Computed values

compound & space group & system & functional & remark & result & measured \\
\hline
MgO & No. 72 & - & HSE06 & - & calculated maximum bandgap in the neighbourhood of the Fermi energy 4.825 eV; calculated HOMO-LUMO gap 4.825 eV & MgO (Fm-3m): band gap 7.8 eV (direct) \\
TiAg₄ & No. 12 & Sc substituting for Ti (ScTi), 1 in 6 & HSE06 & - & energy of substitution -1.7 eV & - \\
Cu₃AsS₄ & No. 121 & Bi substituting for As (BiAs), 1 in 4 & HSE06 & doubtful: it includes the strain energy of another functional's geometry & energy of substitution 1.0 eV & - \\
NbRu₅NiAl₅ & No. 119 & - & optB86b-vdW & - & DOS within ~0.4 eV of E_F 0.471 states/eV per atom & - \\